EuNiB3O7 (Cmme); r2SCAN+U; average partial charge on europium by Bader partitioning: 2.09 e; average partial charge on nickel by Bader partitioning: 1.36 e; average partial charge on boron by Bader partitioning: 2.43 e; average partial charge on oxygen by Bader partitioning: -1.53 e
PtVSe5 (Cmcm, orthorhombic); r2SCAN+rVV10; average partial charge on platinum by Bader partitioning: 0.09 e; average partial charge on vanadium by Bader partitioning: 1.43 e; average partial charge on selenium by Bader partitioning: -0.30 e
Pt2NiSn (I4/mmm, tetragonal); DFT-r2SCAN; average partial charge on platinum by Bader partitioning: -0.65 e; average partial charge on nickel by Bader partitioning: 0.22 e; average partial charge on tin by Bader partitioning: 1.08 e
Cu2CrF6 (Pnnm); r2SCAN+U; average partial charge on copper by Bader partitioning: 1.16 e; average partial charge on chromium by Bader partitioning: 2.05 e; average partial charge on fluorine by Bader partitioning: -0.73 e
La2PdGa3 (P63/mmc); DFT-r2SCAN; average partial charge on lanthanum by Bader partitioning: 1.18 e; average partial charge on palladium by Bader partitioning: -0.96 e; average partial charge on gallium by Bader partitioning: -0.47 e
Sr2HgAsP (Cmc21); r2SCAN+rVV10; average partial charge on strontium by Bader partitioning: 1.43 e; average partial charge on mercury by Bader partitioning: -0.17 e; average partial charge on arsenic by Bader partitioning: -1.40 e; average partial charge on phosphorus by Bader partitioning: -1.28 e
C8H6CrO4 (P-1); r2SCAN+rVV10; average partial charge on chromium by Bader partitioning: 1.24 e; average partial charge on hydrogen by Bader partitioning: 0.09 e; average partial charge on carbon by Bader partitioning: 0.39 e; average partial charge on oxygen by Bader partitioning: -1.22 e
NaPaTiO5 (C2/c, monoclinic); DFT-r2SCAN; average partial charge on sodium by Bader partitioning: 0.90 e; average partial charge on protactinium by Bader partitioning: 3.03 e; average partial charge on titanium by Bader partitioning: 2.25 e; average partial charge on oxygen by Bader partitioning: -1.24 e
Ba3Rh(CN)3 (P6_3/m, hexagonal); DFT-r2SCAN; average partial charge on barium by Bader partitioning: 1.46 e; average partial charge on rhodium by Bader partitioning: -0.34 e; average partial charge on carbon by Bader partitioning: 0.31 e; average partial charge on nitrogen by Bader partitioning: -1.66 e
CrSbTe3 (Pnma, orthorhombic); r2SCAN+rVV10; average partial charge on chromium by Bader partitioning: 1.00 e; average partial charge on antimony by Bader partitioning: 0.59 e; average partial charge on tellurium by Bader partitioning: -0.53 e
PuSF (P4/nmm); DFT-r2SCAN; average partial charge on plutonium by Bader partitioning: 2.02 e; average partial charge on sulfur by Bader partitioning: -1.20 e; average partial charge on fluorine by Bader partitioning: -0.82 e
InAlO3 (R-3, rhombohedral); DFT-r2SCAN; average partial charge on indium by Bader partitioning: 1.95 e; average partial charge on aluminum by Bader partitioning: 2.59 e; average partial charge on oxygen by Bader partitioning: -1.51 e
SrPH (P2_1/m, monoclinic); DFT-r2SCAN; average partial charge on strontium by Bader partitioning: 1.49 e; average partial charge on phosphorus by Bader partitioning: -0.89 e; average partial charge on hydrogen by Bader partitioning: -0.60 e
Pt2Te (C2/m, monoclinic); DFT-r2SCAN; average partial charge on platinum by Bader partitioning: -0.27 e; average partial charge on tellurium by Bader partitioning: 0.55 e
VNiRuAl (F-43m, cubic); DFT-r2SCAN; average partial charge on vanadium by Bader partitioning: 1.11 e; average partial charge on nickel by Bader partitioning: -0.84 e; average partial charge on ruthenium by Bader partitioning: -2.14 e; average partial charge on aluminum by Bader partitioning: 1.87 e
RbKMnCl4 (P2_1/m, monoclinic); r2SCAN+U+rVV10; average partial charge on rubidium by Bader partitioning: 0.88 e; average partial charge on potassium by Bader partitioning: 0.86 e; average partial charge on manganese by Bader partitioning: 1.37 e; average partial charge on chlorine by Bader partitioning: -0.78 e